Simulation summary

compound	symmetry	case	functional	V/N [A^3/atom]
C$_{7}$H$_{3}$BrN$_{4}$	P2$_{1}$	at 1.5 GPa	r2SCAN+D3(BJ)	11.3